formula, case, method, remark, result
bare Si(111) reconstructed 2×2 with adatoms and rest atoms, "surface Si atom (bonded to 3 Si, and to C of the adsorbate; 1.3 Å below the adsorbate-free surface's top heavy atom) beside reacted CO (inserted into a surface Si-Si bond), θ = 0.65 nm⁻²", HSE06 ΔSCF on r2SCAN+rVV10 geometries, the real surface's full reconstruction is left out; other products may be lower, "Si 2p3/2 BE (vs. E_vac of the adsorbate-free surface, one-point calibration to experiment) 104.25 eV; Si 2p3/2 relative binding energy (substrate line set to zero) 0.15 eV"
"Si3N4 (amorphous, 4.3 NH2 + 4.3 NH per nm²)", "Si atom (in a molecule with no bond to the surface; bonded to 2 N and 2 C) of intact adsorbed SiMe2(NMe2)2, θ = 0.86 nm⁻²", r2SCAN ΔSCF on r2SCAN+rVV10 geometries, "its lab check passed, but had no case like this; one small patch, and a learned potential made the glass; the surface is metastable, as it has a lower form", "Si 2p3/2 BE (vs. E_vac of the adsorbate-free surface, one-point calibration to experiment) 105.37 eV; Si 2p3/2 relative binding energy (substrate line set to zero) 0.13 eV; initial-state Si 2p3/2 chemical shift referenced to the substrate signal -0.39 eV; relaxation contribution to the Si 2p3/2 chemical shift with respect to the substrate peak 0.52 eV"
amorphous SiO2 surface with F at an areal density of 4.1 atoms/nm², "surface Si atom (bonded to 4 O, and to N of the adsorbate; 1.4 Å below the adsorbate-free surface's top heavy atom) beside intact adsorbed HNMe2, θ = 0.69 nm⁻²", r2SCAN ΔSCF on r2SCAN+rVV10 geometries, "its lab check passed, but had no case like this; one small patch, and a learned potential made the glass; the surface is metastable, as it has a lower form", "Si 2p3/2 BE (vs. E_vac of the adsorbate-free surface, one-point calibration to experiment) 109.47 eV; Si 2p3/2 relative binding energy (substrate line set to zero) -0.04 eV; initial-state Si 2p3/2 chemical shift referenced to the substrate signal 0.16 eV; relaxation contribution to the Si 2p3/2 chemical shift with respect to the substrate peak -0.20 eV"